First-principles data

Sc₃CrAl₃Ge₂ [P-62m] by r²SCAN -> field gradient Vzz (Ge) -5.13 ×10²¹ V/m², field gradient's asymmetry (Ge) 0.04, quadrupole coupling size (Ge) 24.3 MHz, highest NQR line (Ge) 4.05 MHz
Rb₂Mg₃SnAs₄ [Cm] by r2SCAN+rVV10 -> field gradient Vzz (Sn) -8.02 ×10²¹ V/m², field gradient's asymmetry (Sn) 0.94
NbMoSi [Pnma] by r²SCAN -> field gradient Vzz (Nb) 2.53 ×10²¹ V/m², field gradient's asymmetry (Nb) 0.70, quadrupole coupling size (Nb) 19.6 MHz, highest NQR line (Nb) 3.13 MHz, field gradient Vzz (Mo) -4.80 ×10²¹ V/m², field gradient's asymmetry (Mo) 0.63
FeN₂F₂ [C2/m] by r2SCAN+rVV10 -> field gradient Vzz (F) -4.96 ×10²¹ V/m², field gradient's asymmetry (F) 0.31